DFT results

| Formula | Symmetry | System | Method | Remark | Defect formation energy [eV] |
|---|---|---|---|---|---|
| PdO$_2$F$_2$ | P-1, no. 2 | neutral F monovacancy (V$_{\mathrm{F}}$) (site 2 of 2), 30-atom simulation cell, with respect to the elemental phases | LDA | doubtful: it includes the strain energy of another functional's geometry | 3.35 |
| Ta3Pt | Pm-3n | neutral Pt vacancy, 32-atom cell, Ta-rich | r2SCAN+D3(BJ)-ATM | doubtful: it includes the strain energy of another functional's geometry | 3.49 |
| La$_3$Pt$_4$Zn$_4$ | C2/m, no. 12 | neutral La monovacancy (V$_{\mathrm{La}}$) (12-fold site), 33-atom simulation cell, with respect to the elemental phases | r²SCAN | - | 3.26 |
| HfZr$_3$N$_4$ | P-6m2, no. 187 | neutral Hf-on-Zr antisite defect (Hf$_{\mathrm{Zr}}$) (site 2 of 2), 32-atom simulation cell, with respect to the elemental phases | PET-OMat-S (machine-learned potential) | - | -0.02 |